Q: What does r²SCAN give for a (100) slab of cubic strontium hexaboride in Pm-3m, No. 221 (B-terminated, with 4 B beneath)?
A: The work function is 4.0 eV.
Experiment gives SrB6 (Pm-3m) a work function of 2.67 eV (thermionic emitter).

Q: What does r²SCAN give for the (100) surface of W2C in Pnnm (ending in W over W)?
A: The work function is 4.9 eV.
As measured, W2C (phase not stated) has a work function of 4.58 eV (Richardson constant 190 A/cm2K2).

Task: estimate the r²SCAN result for a (010) slab of orthorhombic BaPd in Cmcm, No. 63 (Ba-terminated, with Pd beneath).
Answer: work function 2.0 eV

Q: What does r²SCAN give for the (0001) surface of hcp Ni in P63/mmc (ending in Ni over Ni)?
A: The work function is 4.9 eV.
Experiment gives Ni (Fm-3m) a work function of 5 eV (approximate, surface before oxidation).

Task: estimate the r²SCAN result for a (100) slab of tetragonal Co8Ge in I4/mmm, No. 139 (Co2Ge-terminated, with Co beneath).
Answer: work function 4.5 eV

Q: What does r²SCAN give for a (101) slab of Ruddlesden-Popper Sr3Fe2O7 (O-terminated, with FeO, O and Sr beneath)?
A: The work function is 5.2 eV.

Task: estimate the r²SCAN result for a (20-1) slab of monoclinic Sc5Rh in C2/m, No. 12 (Sc-terminated, with Sc and Rh beneath).
Answer: work function 3.0 eV

Q: What does r²SCAN give for a (010) slab of orthorhombic ScNiB4 in Pbam, No. 55 (B-terminated, with B and Sc beneath)?
A: The work function is 5.2 eV.

Q: What does r²SCAN give for a (001) slab of tetragonal CeCd in P4/mmm, No. 123 (Cd-terminated, with Ce beneath)?
A: The work function is 3.9 eV.

Task: estimate the r2SCAN+rVV10 result for the (010) surface of Li(O2)4 in P2/m (ending in 2 O over LiO2).
Answer: work function 5.6 eV

Task: estimate the r2SCAN+rVV10 result for a (001) slab of tetragonal YZrSb in I4/mmm, No. 139 (Y-terminated, with Sb beneath).
Answer: work function 2.5 eV

Q: What does r²SCAN give for a (101) slab of tetragonal CaCu2Si2 in I4/mmm, No. 139 (terminated by a half-occupied layer of Ca, with Cu beneath)?
A: The work function is 2.7 eV.

Q: What does r2SCAN+rVV10 give for the (100) surface of La3Pt3Bi4 in I-43d (ending in half a plane of La2Pt2 over 2 Bi)?
A: The work function is 3.9 eV.

Q: What does r²SCAN give for a (001) slab of orthorhombic TiCoB3 in Cmcm, No. 63 (TiCoB3-terminated, with TiCoB3 beneath)?
A: The work function is 5.0 eV.

Q: What does r²SCAN give for a (11-21) slab of hexagonal YPtIn in P-62m, No. 189 (terminated by 2 Pt, with 2 Y beneath)?
A: The work function is 3.7 eV.

Task: estimate the r²SCAN result for a (010) slab of orthorhombic La2PtCu in Pmc21, No. 26 (terminated by a half-occupied layer of LaCu, with LaPt beneath).
Answer: work function 2.7 eV